Computed values

According to r²SCAN, amorphous InGaZnO4 (quenching rate = 270 K/ps) with one O atom replaced by N (charge -1, as a nitride ion, with N bonded to Ga at 1.87 Å, Zn at 1.91 Å, Zn at 1.95 Å, In at 2.14 Å) (remark: a learned potential made the glass) has a highest harmonic vibrational frequency of the defect atoms (host fixed) of 679 cm-1 and a net charge on that N (Bader partitioning) of -1.52 e.